Calculated properties

compound	symmetry	case	functional	remark	result
ordered Ga0.875Al0.125P	Pm, no. 6	neutral hydrogen interstitial, 32-atom cell	r²SCAN	-	net μ_spin per cell 1 μB; maximum spin magnetic moment on a single atom 0.077 μB
Ni6Sc2Si(0001) surface	P-3m1, no. 164	21.2 Å film	HSE	doubtful: it includes the strain energy of another functional's geometry	surface energy 1.5 J/m^2
Zn3Sr(11-20) surface	R-3m, no. 166	6.5 Å film	r²SCAN+SOC	-	E_vac − E_F 3.5 eV
AlNb4C2As(11-20) surface	P-6m2, no. 187	4.8 Å film	HSE	-	E_vac − E_F 3.9 eV
BiZr2La2Sb	Fmm2, no. 42	-	HSE	-	mean density of states in a window of roughly ±0.4 eV centred on E_F 0.979 states/eV per atom
CuAg4	-	film with its surfaces parallel to the (001) planes, about 11 Å thick ({103} on the underlying tetragonal axes)	HSE	-	E_vac − E_F 4.1 eV
K3NiO2	P42/mnm	neutral O interstitial, 24-atom cell	r²SCAN	-	theoretical largest E_g near the Fermi energy 0.573 eV; theoretical occupied-unoccupied gap 0.000 eV
Al7Ti	P2/m, no. 10	neutral nitrogen interstitial, 32-atom cell	GGA-PBEsol	-	mean density of states in a window of roughly ±0.4 eV centred on E_F 0.486 states/eV per atom